Simulation summary

## *CH<sub>3</sub>CH<sub>2</sub>I → *CH<sub>2</sub>CH<sub>2</sub>I + *H on PF<sub>3</sub>*-precovered Mo(110), 3.6 PF<sub>3</sub>* nm⁻², A = 1.12 nm²
r²SCAN+rVV10//rev-vdW-DF2 results
remark: the same calculation in rev-vdW-DF2 missed its lab check on clean surfaces' barriers; the clean surface's value is doubtful; the saddle is mainly another motion than the bond's breaking; further bonds break past the saddle
energy of the transition state less that on the clean surface, both relative to the gas: -0.10 eV

## the reaction AlH3(N(CH3)3)* → AlH3* + N(CH3)3* on Ru(0001) precovered with 1.3 hfac per nm², 1.59 nm² cell, hfac: hexafluoroacetylacetonate
optB88-vdW//rev-vdW-DF2 results
remark: the same calculation in rev-vdW-DF2 missed its lab check on clean surfaces' barriers; the clean surface's value is doubtful; the clean surface's cell may differ in width
energy of the transition state less that on the clean surface, both relative to the gas: 0.03 eV